Simulation summary

At the r2SCAN level, rhombohedral AlGe3Ni4 [R3] shows a net magnetization of 0.0 μB per atom. At the r2SCAN level, orthorhombic NaO4SrV [Cmcm] shows a net magnetization of 0.0 μB per atom. At the r2SCAN level, La3YMn4Si4 [P4mm] shows a net magnetization of 0.0 μB per atom. According to r2SCAN, Sr2EuTaO6 [R-3] (remark: the magnetic order is undecided) has a net magnetization of 0.6 μB per atom. At the r2SCAN level, Co2TiSi [Fm-3m] shows a net magnetization of 0.5 μB per atom. In the lab, it shows a saturation moment per atom of 0.49 μB (L2_1). According to r2SCAN+rVV10, orthorhombic Ni2TaTe2 [Pnma] has a net magnetization of 0.0 μB per atom. At the r2SCAN level, orthorhombic BaO6Te2 [Cmcm] shows a net magnetization of 0.0 μB per atom. According to r2SCAN+rVV10, rhombohedral Ag3AuS2 [R-3m] has a net magnetization of 0.0 μB per atom. According to r2SCAN, tetragonal Cl2HRb [I4/mcm] has a net magnetization of 0.0 μB per atom. According to r2SCAN, tetragonal C4Ta3Zr [I4/mmm] has a net magnetization of 0.0 μB per atom. At the PBEsol level, MgGa [I41/a] shows a net magnetization of 0.0 μB per atom. At the r2SCAN level, monoclinic Ba3In2Pd [C2/c] shows a net magnetization of 0.0 μB per atom. At the r2SCAN level, orthorhombic magnesium tin nitride [Pmc2_1] shows a net magnetization of 0.0 μB per atom. At the r2SCAN level, orthorhombic ordered Mg0.5Zn0.5S [Pna2_1] shows a net magnetization of 0.0 μB per atom. According to r2SCAN, double perovskite NdO6RuSr2 (remark: 4f moments left out) has a net magnetization of 0.0 μB per atom. At the r2SCAN level, tetragonal TiW7 [P4/mmm] shows a net magnetization of 0.0 μB per atom.